| Crystal | Symmetry | System | Theory | Remark | Result |
|---|---|---|---|---|---|
| amorphous In-Zn oxide (In:Zn = 5:1) | - | O atom (bonded to 3 In and 1 Zn; 2.29 Å from the defect) at an O vacancy holding one H (charge -1; as H on metal; the missing O was bonded to 4 In; nearest metals In at 1.7 Å, In at 2.4 Å, In at 2.4 Å, In at 2.8 Å and Zn at 3.4 Å) | r²SCAN | such values missed their lab check; a learned potential made the glass; metals trap two of the electrons, and in HSE06 such forms are almost never as stable as charge +1 | ¹⁷O quadrupole coupling constant (C_Q) 3.19 MHz; asymmetry ηQ of the quadrupole coupling tensor 0.35 |
| Pt | Fm-3m | Be on Pt's site at the coherent twin boundary on (111) | RPBE on r²SCAN geometries | not checked against measurements | segregation energy at the site closest to the fault plane (negative = bound) 0.038 eV; minimum segregation energy among sites near the fault, negative if attractive -0.022 eV |
| Mo3Si | Pm-3n | Cl trapped at a vacancy of Si, relative to the defect-free crystal, Cl adjacent to 12 Mo, HCl as Cl source and H2 as by-product, pure Si as reservoir for the removed Si | r²SCAN+rVV10 on rescaled r²SCAN geometries | not checked against measurements | solution energy without ZPE correction 5.97 eV; energy of solution corrected for zero-point vibrations using r2SCAN frequencies 5.95 eV |
| free-standing (101) slab of polar orthorhombic (Pca21) HfO2 with 8 cation layers | - | polar direction c, surface excess of 1 O per 36 Å² on each side, as peroxo species | HSE06 on r²SCAN+rVV10 geometries | not checked against measurements; it may have no barrier to the lower form; only metastable; the k-mesh can miss a band edge | E_vac − E_CBM(bulk) at the positive polar face 0.76 eV |